WC predicts that Ca2PoTe [P4/mmm] (remark: doubtful: it includes the strain energy of another functional's geometry) has a mixing enthalpy with respect to Fm-3m CaPo and Fm-3m CaTe of 5.922 meV atom⁻¹.